First-principles data

CsYCdTe₂Se in No. 63; RPBE (remark: doubtful: it includes the strain energy of another functional's geometry); mixing enthalpy with respect to Cmcm CsYCdSe₃ and Cmcm CsYCdTe₃: 8.180 meV atom⁻¹